Computed values

[ωB97X-D3(BJ)] addition reaction OsO4 + H2 → OsO2(OH)2 in the gas phase: Hirshfeld partial charge on Os in the reaction product = 0.74 e
[ωB97X-D3(BJ)] the gas-phase addition OsO4 + SiH4 → OsH(O)3(SiH3O) (remark: a species has a lower, rearranged form): Hirshfeld partial charge on Os in the reaction product = 0.86 e, Hirshfeld partial charge on Si in the reaction product = 0.38 e